First-principles data

r2SCAN+U+rVV10 predicts that KScCrBr6 [#15] has a mean atomic spin moment of chromium including its induced spin density of 4 Bohr magnetons.
DFT (r2SCAN) predicts that ScRh2Ge [#63] has a Sc 3d orbital occupancy per atom of 1.8, a centre of gravity of the occupied Sc 3d states with respect to the Fermi energy of -2.38 eV, a Rh 4d orbital occupancy per atom of 8.4, a centre of gravity of the occupied Rh 4d states with respect to the Fermi energy of -2.65 eV, a Ge 4s orbital occupancy per atom of 1.4 and a centre of gravity of the occupied Ge 4s states with respect to the Fermi energy of -9.45 eV.